{"formula": "gaseous Ir(N2)", "case": "name: (dinitrogen)iridium", "xc": "ωB97M-V//ωB97X-D3(BJ)", "GS spin multiplicity": 2}
{"formula": "gaseous MoCl3(OEt)⁻", "case": "anion of: trichloro(ethoxo)molybdenum", "xc": "ωB97M-V//ωB97X-D3(BJ)", "GS spin multiplicity": 4}
{"formula": "gaseous MoH2Cp2", "xc": "ωB97M-V//PBE0-D3(BJ)", "ground-state spin degeneracy, 2S+1": 1}
{"formula": "gaseous TiCl(OMe)2⁻", "case": "anion of: chlorodimethoxotitanium", "xc": "ωB97M-V//ωB97X-D3(BJ)", "remark": "a ground state's spin is unsure", "GS spin multiplicity": 3}
{"formula": "gaseous HfHCl2⁺", "case": "cation of: dichlorohydridohafnium", "xc": "ωB97M-V//ωB97X-D3(BJ)", "GS spin multiplicity": 1}
{"formula": "gaseous Co(acac)Cl", "case": "acac: acetylacetonate", "xc": "ωB97M-V//ωB97X-D3(BJ)", "GS spin multiplicity": 4}
{"formula": "gaseous Hf(NMe2)2(NEtMe)⁻", "case": "anion of: bis(dimethylamido)(ethylmethylamido)hafnium", "xc": "ωB97M-V//ωB97X-D3(BJ)", "remark": "more diffuse functions might bind the anion more", "GS spin multiplicity": 1}
{"formula": "gaseous TiCpBr2⁺", "case": "cation of: dibromo(cyclopentadienyl)titanium", "xc": "ωB97M-V//ωB97X-D3(BJ)", "GS spin multiplicity": 1}
{"formula": "gaseous NbF2Cl", "case": "name: chlorodifluoroniobium", "xc": "ωB97M-V//ωB97X-D3(BJ)", "GS spin multiplicity": 3}
{"formula": "gaseous WOI", "case": "name: iodooxotungsten", "xc": "ωB97M-V//ωB97X-D3(BJ)", "GS spin multiplicity": 4}
{"formula": "gaseous Rh(C5Me5)(cod)", "case": "cod: 1,5-cyclooctadiene", "xc": "ωB97M-V//PBE0-D3(BJ)", "multiplicity of the most stable spin state": 1}
{"formula": "gaseous BFBr⁻", "case": "anion of: bromofluoroboron", "xc": "ωB97M-V//ωB97X-D3(BJ)", "GS spin multiplicity": 1}
{"formula": "gaseous InH2(PH3)⁻", "case": "anion of: dihydrido(phosphine)indium", "xc": "ωB97M-V//ωB97X-D3(BJ)", "GS spin multiplicity": 1}
{"formula": "gaseous Ta(NtBu)⁺", "case": "cation of: (tert-butylimido)tantalum", "xc": "ωB97M-V//ωB97X-D3(BJ)", "remark": "a ground state's spin is unsure; spin-contaminated", "GS spin multiplicity": 1}
{"formula": "gaseous Ru(dmap)3", "case": "dmap: 1-dimethylamino-2-propoxo", "xc": "ωB97M-V//PBE0-D3(BJ)", "multiplicity of the most stable spin state": 2}
{"formula": "gaseous NiCl2(cod)⁻", "case": "anion of: dichloro(1,5-cyclooctadiene)nickel", "xc": "ωB97M-V//ωB97X-D3(BJ)", "GS spin multiplicity": 2}